Computed values

crystal  symmetry  case  theory  remark  result
tetragonal Zn₂InP₂  I4/mmm  -  HSEsol+SOC  -  DOS near EF (about ±0.2 eV) 0.331 states/eV per atom
monoclinic Sn₄GeSiC₂  Pm  P = 8 GPa  vdW-DF2  -  DOS near EF (about ±0.2 eV) 0.207 states/eV per atom
trigonal Cd₅HgS₃Se₃  P3m1  -  Stillinger-Weber (force field)  -  volume 26.3 Å³ per atom
Na3Li3Zn2NiO6  P31m  -  vdW-DF2  -  degree of spin polarisation around EF -99.93 %; maximum spin magnetic moment on a single atom 1.496 Bohr magnetons
tetragonal Ti₅C₄  I4/m  -  RPA@r²SCAN  doubtful: it includes the strain energy of another functional's geometry  formation energy per atom -0.87 eV per atom
ZrAl3-type Pd3In  I4/mmm  +1.5% uniaxial strain along [001], other dimensions held  DFT-r2SCAN  -  mean nearest-neighbour distance 2.817 Å; minimum first-shell distance around In 2.823 Å; longest In–X distance (X = first-shell neighbor) 2.891 Å
rhombohedral TaCu  R3̄m  -  DFT-r2SCAN  -  minimum optical phonon frequency ω_min at the Γ point (imaginary modes negative) 95.86 cm^-1
HfTiCoIn  P4mm  -  DFT-PBEsol  -  DOS near EF (about ±0.2 eV) 1.247 states/eV per atom; Fermi velocity averaged over the Fermi surface 1.915 10⁵ m/s; degree of spin polarisation around EF -7.91 %; maximum spin magnetic moment on a single atom 0.380 Bohr magnetons; magnetocrystalline anisotropy energy (MAE, easy axis positive) 0.006 meV per atom; magnetocrystalline anisotropy energy per unit volume (positive values favor an easy axis) 0.057 MJ/m³
tetragonal YCoRuGe₂  I4̄m2  -  MACE-MPA-0 (machine-learned potential)  -  volume 17.1 Å³ per atom
cubic Co₇Sn  Fm3̄m  keeping the Rh₇Sn lattice  vdW-DF-cx  -  DOS near EF (about ±0.2 eV) 1.734 states/eV per atom; degree of spin polarisation around EF -78.02 %; maximum spin magnetic moment on a single atom 1.892 Bohr magnetons
trigonal Re₃S₂Se₂Te₂  P3m1  -  rev-vdW-DF2  -  formation energy per atom -0.05 eV per atom
tetragonal Na₂LiSbSe₄  I4̄  -  DFT-PBEsol  doubtful: it relaxed to a cell whose proportions differ from the given one's by over 8%  extinction coefficient κ (λ = 193 nm) 1.687
monoclinic In₂Ge₂O₇  -  -  DFT-HSE06  -  me* 0.28 mₑ
rhombohedral Ge₂Bi₂S₂Te₃  R3m  (0001) in-plane biaxial strain of +1.6%  DFT-HSE06  -  computed minimum vertical band gap 0.930 eV
monoclinic Rh₂NiCu₅  C2/m  -  PET-OMat-S (machine-learned potential)  without LO-TO splitting  top zone-centre optical mode 272 cm^-1
Rb2AgRhCl6  Fm-3m  -  PET-OMAD-S (machine-learned potential)  -  longitudinal sound velocity vl (polycrystalline) 3.775 km s⁻¹; polycrystalline shear wave velocity 1.835 km s⁻¹; ΘD (elastic) 211.2 K
Zn5S2SeTe2  C2/m  -  EV93  -  DOS near EF (about ±0.2 eV) 0.122 states/eV per atom
In2ScB2N5  R3m  -  DFT-HSE06  -  computed band-gap energy 1.93 eV
Ti4AuZn3  P4/mmm  -  DFT-HSE06  -  computed band-gap energy 0.00 eV
triclinic AuAlBrI₃  P1  -  DFT (LDA)  -  computed band-gap energy 2.27 eV
orthorhombic MoCo₆Ti₅  Cmmm  -  DFT-r2SCAN  -  DOS near EF (about ±0.4 eV) 0.563 states/eV per atom; degree of spin polarisation around EF 58.45 %; maximum spin magnetic moment on a single atom 1.537 Bohr magnetons
orthorhombic LaRu₂Ga  Cmcm  -  DFT-PBEsol  -  DOS near EF (about ±0.2 eV) 0.782 states/eV per atom
HfTi5Fe4Cu2  I4/mmm  -  MACE-MPA-0 (machine-learned potential)  -  minimum optical phonon frequency ω_min at the Γ point (imaginary modes negative) 77.56 cm^-1
trigonal VWMoSe₆  P3m1  keeping the NbWMoSe₆ lattice  r²SCAN+rVV10  -  bulk elastic modulus 43 GPa
BaCdAsF  P4/nmm  -0.75% uniaxial strain along [001]  evGW0@PBEsol  -  computed minimum vertical band gap 1.595 eV
Li9Mg2CoO3  P-3m1  -  DFT-r2SCAN  doubtful: the run may have ended in a false, metastable or unconverged electronic or spin state  volume 13.0 Å³ per atom
orthorhombic WV₂CrN₄  Cmmm  -  N12  -  formation energy per atom -0.50 eV per atom
monoclinic C₆N₆O₃  P2₁  (001) in-plane biaxial strain of +1.5%  r²SCAN+rVV10  -  volume 12.7 Å³ per atom
Nb4W5Ta  P4/mmm  -  PET-OMat-S (machine-learned potential)  -  elastic stiffness c44 46.49 GPa; isotropic Poisson ratio (VRH) 0.383; longitudinal sound velocity vl (polycrystalline) 4.626 km s⁻¹; polycrystalline shear wave velocity 2.013 km s⁻¹; ΘD (elastic) 262.6 K
Rb2TaNbO6  Imm2  +3.38% shear strain between [010] and [100]  PET-MAD-S 1.6 (machine-learned potential)  -  strain energy Es 4.755 meV per atom; shear stress τ 3.316 GPa
tetragonal K₂CdGeTe₄  I4̄2m  -  MACE-MPA-0 (machine-learned potential)  -  formation energy per atom -0.61 eV per atom
monoclinic Pb₅SnS₆  P2/m  P = 3 GPa  BEEF-vdW  -  computed minimum vertical band gap 0.225 eV